r2SCAN+rVV10 predicts that the etch step (*As)2(*AsH)GaCl → the surface without it + GaCl(g) (GaCl leaving; once the site has reacted with 1 HCl) on bare GaAs(110) (1.35 nm² cell) (remark: a structure isn't fully relaxed; it's only for a move to another site; the saddle may be that of another motion) has a Ga-As distance at the transition state (a bond that the reaction breaks, shortest of 3) of 2.95 Å and a Ga-As distance at the transition state (a bond that the reaction breaks, longest of 3) of 5.18 Å.